gaseous InBr3(NHMe2), name: tribromo(dimethylamine)indium by G0W0@ωB97X-D3(BJ)//ωB97X-D3(BJ) (remark: not checked against measurements) -> binding energy of occupied level 14 counted down from the HOMO, degenerate levels counted once 23.1 eV, binding energy of occupied level 15 counted down from the HOMO, degenerate levels counted once 23.6 eV, binding energy of occupied level 16 counted down from the HOMO, degenerate levels counted once 24.3 eV, binding energy of occupied level 17 counted down from the HOMO, degenerate levels counted once 25.1 eV, binding energy of occupied level 18 counted down from the HOMO, degenerate levels counted once 25.3 eV, binding energy of occupied level 19 counted down from the HOMO, degenerate levels counted once 30.2 eV